[r²SCAN] Be₂BAsSeS (P3m1): net magnetization = 0.00 Bohr magnetons per atom